Calculated properties

Q: What does PBE0@PBE give for a neutral Si-on-Ge antisite (Si_{Ge}) (site 2 of 2) in SnZrGe2Si2N8 (Pm, monoclinic) (28-atom simulation cell)?
A: The computed max. energy gap near E_F is 3.823 eV and the computed E_gap (HOMO-LUMO) is 3.823 eV.

Task: estimate the HSE06@PBE result for a neutral C vacancy in Si2COS (Cc) (30-atom cell).
Answer: computed max. energy gap near E_F 2.922 eV and computed E_gap (HOMO-LUMO) 2.922 eV

Q: What does vdW-DF-C09 give for ordered CdS0.25Se0.5Te0.25 (Pm, monoclinic) (with -1% equibiaxial strain parallel to (001) in the ordered crystal's frame)?
A: The computed max. energy gap near E_F is 0.341 eV and the computed E_gap (HOMO-LUMO) is 0.341 eV.

Q: What does PBE give for a neutral Sc-on-Y antisite in YSc2InN4 (P2/m) (32-atom cell)?
A: The computed max. energy gap near E_F is 0.783 eV and the computed E_gap (HOMO-LUMO) is 0.783 eV.

Task: estimate the r2SCAN result for AgBiMo2O8 (I-4, tetragonal).
Answer: computed max. energy gap near E_F 2.369 eV and computed E_gap (HOMO-LUMO) 2.369 eV

Task: estimate the PBEsol result for a Hg atom occupying an Al lattice site (Hg_{Al}) in AlBN2 (Pmc21, orthorhombic) (12.5% Hg doping).
Answer: computed max. energy gap near E_F 3.193 eV and computed E_gap (HOMO-LUMO) 0.000 eV

Q: What does PBE give for a neutral missing Ge atom (v_{Ge}) in α-cristobalite germanium dioxide (24-atom simulation cell)?
A: The computed max. energy gap near E_F is 1.470 eV and the computed E_gap (HOMO-LUMO) is 1.231 eV.
Experiment gives undoped GeO2 (rutile, P42/mnm) a band gap of 4.68 eV.

Q: What does mBJ give for HfSnO4 (Cmmm, orthorhombic)?
A: The computed max. energy gap near E_F is 3.680 eV and the computed E_gap (HOMO-LUMO) is 3.680 eV.